With B3LYP, we obtain for ScAlIn2O6 (R3) a calculated Eg^dir of 4.562 eV.
Calculations on Li6TeO6 (R-3) (+3.6% biaxial strain in the (0001) plane, other dimensions held) with PBEsol yield a calculated Eg^dir of 3.045 eV.